Within HSE06, bixbyite In₂O₃ in Ia3̄ (remark: doubtful: it includes the strain energy of another functional's geometry) is found to have a formation energy per atom of -1.7 eV atom⁻¹. In experiments on In2O3 (Ia-3), the formation enthalpy is -925.79 kJ/mol, or -1.919 eV/atom (cubic, 298.15 K).